Computed values

DFT-r2SCAN predicts that Ni4CuAl5 in P4/mmm, tetragonal has a main component V_zz of the EFG tensor at Cu of -0.25 ×10²¹ V/m², a η_Q(Cu) of 0.00, a Cu quadrupolar coupling constant C_Q (absolute value) of 1.31 MHz and a max. NQR freq. (Cu) of 0.655 MHz.

DFT-r2SCAN gives ZrRhAl in Pnma, orthorhombic a main component V_zz of the EFG tensor at Zr of 4.91 ×10²¹ V/m², a η_Q(Zr) of 0.28, a Zr quadrupolar coupling constant C_Q (absolute value) of 20.9 MHz, a max. NQR freq. (Zr) of 6.17 MHz, a main component V_zz of the EFG tensor at Rh of 13.6 ×10²¹ V/m² and a η_Q(Rh) of 0.54.

r²SCAN+rVV10 predicts that Rb3Sr2UTe6 in C2/m, monoclinic has a main component V_zz of the EFG tensor at Sr of 1.24 ×10²¹ V/m², a η_Q(Sr) of 0.24, a Sr quadrupolar coupling constant C_Q (absolute value) of 9.13 MHz and a max. NQR freq. (Sr) of 1.51 MHz.

r²SCAN+rVV10 gives NaInZrBr6 in P-31c a main component V_zz of the EFG tensor at Br of 14.6 ×10²¹ V/m², a η_Q(Br) of 0.38, a Br quadrupolar coupling constant C_Q (absolute value) of 109 MHz and a max. NQR freq. (Br) of 56.0 MHz.

DFT-r2SCAN predicts that TiGa2Al in I4/mmm, tetragonal has a main component V_zz of the EFG tensor at Ti of -1.19 ×10²¹ V/m², a η_Q(Ti) of 0.00, a Ti quadrupolar coupling constant C_Q (absolute value) of 7.10 MHz, a max. NQR freq. (Ti) of 1.52 MHz, a main component V_zz of the EFG tensor at Ga of -4.46 ×10²¹ V/m² and a η_Q(Ga) of 0.00.

r²SCAN+rVV10 gives NaTl2InCl6 in I4/m, tetragonal a main component V_zz of the EFG tensor at Na of 0.33 ×10²¹ V/m², a η_Q(Na) of 0.00, a Na quadrupolar coupling constant C_Q (absolute value) of 0.836 MHz, a max. NQR freq. (Na) of 0.418 MHz, a main component V_zz of the EFG tensor at Tl of -6.86 ×10²¹ V/m² and a η_Q(Tl) of 0.00.

r²SCAN+U predicts that RbCdUBr6 in P-31c, trigonal has a main component V_zz of the EFG tensor at Br of -11.8 ×10²¹ V/m², a η_Q(Br) of 0.84, a Br quadrupolar coupling constant C_Q (absolute value) of 87.9 MHz and a max. NQR freq. (Br) of 48.9 MHz.

DFT-r2SCAN predicts that TaW4Mo in P2_1/m, monoclinic has a main component V_zz of the EFG tensor at Ta of 2.40 ×10²¹ V/m², a η_Q(Ta) of 0.38, a Ta quadrupolar coupling constant C_Q (absolute value) of 184 MHz, a max. NQR freq. (Ta) of 38.8 MHz, a main component V_zz of the EFG tensor at Mo of 1.12 ×10²¹ V/m² and a η_Q(Mo) of 0.10.

r²SCAN+rVV10 predicts that PTeSe3 in P2_1/c, monoclinic has a main component V_zz of the EFG tensor at P of -2.12 ×10²¹ V/m², a η_Q(P) of 0.66, a main component V_zz of the EFG tensor at Te of -116 ×10²¹ V/m² and a η_Q(Te) of 0.19.

DFT-r2SCAN predicts that Sc6RhTe2 in P-62m, hexagonal has a main component V_zz of the EFG tensor at Rh of 13.1 ×10²¹ V/m², a η_Q(Rh) of 0.00, a main component V_zz of the EFG tensor at Te of -8.89 ×10²¹ V/m² and a η_Q(Te) of 0.00.

DFT-r2SCAN gives Ce2AcPt4 in Immm a main component V_zz of the EFG tensor at Ac of 15.3 ×10²¹ V/m² and a η_Q(Ac) of 0.01.

r²SCAN+rVV10 predicts that CsNaAg2I4 in I222, orthorhombic has a main component V_zz of the EFG tensor at Cs of 1.28 ×10²¹ V/m², a η_Q(Cs) of 0.60, a Cs quadrupolar coupling constant C_Q (absolute value) of 0.106 MHz, a max. NQR freq. (Cs) of 0.022 MHz, a main component V_zz of the EFG tensor at Na of -0.23 ×10²¹ V/m² and a η_Q(Na) of 0.31.

DFT-r2SCAN predicts that Ni13Al2 in P-1 has a main component V_zz of the EFG tensor at Al of 0.40 ×10²¹ V/m², a η_Q(Al) of 0.95, an Al quadrupolar coupling constant C_Q (absolute value) of 1.42 MHz and a max. NQR freq. (Al) of 0.378 MHz.

DFT-r2SCAN gives RaTi(BO3)2 in R-3m a main component V_zz of the EFG tensor at B of 2.69 ×10²¹ V/m², a η_Q(B) of 0.00, a B quadrupolar coupling constant C_Q (absolute value) of 2.64 MHz, a max. NQR freq. (B) of 1.32 MHz, a main component V_zz of the EFG tensor at O of -6.04 ×10²¹ V/m² and a η_Q(O) of 0.92.

DFT-r2SCAN gives Sr3Ni2Cu2P4 in P-3m1, trigonal a main component V_zz of the EFG tensor at Ni of 4.35 ×10²¹ V/m², a η_Q(Ni) of 0.00, a Ni quadrupolar coupling constant C_Q (absolute value) of 17.0 MHz, a max. NQR freq. (Ni) of 8.52 MHz, a main component V_zz of the EFG tensor at Cu of 11.5 ×10²¹ V/m² and a η_Q(Cu) of 0.00.

DFT-r2SCAN gives Mg8CuIn2 in Immm, orthorhombic a main component V_zz of the EFG tensor at Cu of 1.22 ×10²¹ V/m², a η_Q(Cu) of 0.90, a Cu quadrupolar coupling constant C_Q (absolute value) of 6.47 MHz, a max. NQR freq. (Cu) of 3.64 MHz, a main component V_zz of the EFG tensor at In of -3.50 ×10²¹ V/m² and a η_Q(In) of 0.22.

r²SCAN+U predicts that UGeCl6 in R-3, rhombohedral has a main component V_zz of the EFG tensor at Ge of -0.112 ×10²¹ V/m², a η_Q(Ge) of 0.00, a Ge quadrupolar coupling constant C_Q (absolute value) of 0.530 MHz, a max. NQR freq. (Ge) of 0.088 MHz, a main component V_zz of the EFG tensor at Cl of 8.89 ×10²¹ V/m² and a η_Q(Cl) of 0.35.

r²SCAN+rVV10 gives C14H18Br4GeN2 in Cmce, orthorhombic a main component V_zz of the EFG tensor at N of -2.61 ×10²¹ V/m², a η_Q(N) of 0.55, a N quadrupolar coupling constant C_Q (absolute value) of 1.29 MHz, a max. NQR freq. (N) of 1.14 MHz, a main component V_zz of the EFG tensor at Ge of 1.15 ×10²¹ V/m² and a η_Q(Ge) of 0.63.

DFT-r2SCAN predicts that La3Pd2Si2N3 in I4/mmm has a main component V_zz of the EFG tensor at Si of -3.47 ×10²¹ V/m² and a η_Q(Si) of 0.00.

DFT-r2SCAN gives Rb2LaNpO6 in Fm-3m, cubic a main component V_zz of the EFG tensor at Rb of 0.00 ×10²¹ V/m², a main component V_zz of the EFG tensor at La of 0.00 ×10²¹ V/m², a main component V_zz of the EFG tensor at Np of 0.00 ×10²¹ V/m², a main component V_zz of the EFG tensor at O of 3.10 ×10²¹ V/m², a η_Q(O) of 0.00 and an O quadrupolar coupling constant C_Q (absolute value) of 1.92 MHz.

r²SCAN+rVV10 gives C15H15FN2O2 in P-1, triclinic a main component V_zz of the EFG tensor at F of 27.4 ×10²¹ V/m² and a η_Q(F) of 0.16.

r²SCAN+rVV10 gives RbDy2Ag3Te5 in Cmcm, orthorhombic a main component V_zz of the EFG tensor at Rb of 1.10 ×10²¹ V/m², a η_Q(Rb) of 0.55, a Rb quadrupolar coupling constant C_Q (absolute value) of 3.56 MHz and a max. NQR freq. (Rb) of 1.87 MHz.

DFT-r2SCAN predicts that Zr4TiZn3 in P4/mmm, tetragonal has a main component V_zz of the EFG tensor at Ti of 3.08 ×10²¹ V/m², a η_Q(Ti) of 0.00, a Ti quadrupolar coupling constant C_Q (absolute value) of 18.4 MHz and a max. NQR freq. (Ti) of 3.94 MHz.

DFT-r2SCAN gives NaTiSbO5 in C2/c, monoclinic a main component V_zz of the EFG tensor at Na of 1.49 ×10²¹ V/m², a η_Q(Na) of 0.28, a Na quadrupolar coupling constant C_Q (absolute value) of 3.75 MHz, a max. NQR freq. (Na) of 1.90 MHz, a main component V_zz of the EFG tensor at Ti of -3.23 ×10²¹ V/m² and a η_Q(Ti) of 0.95.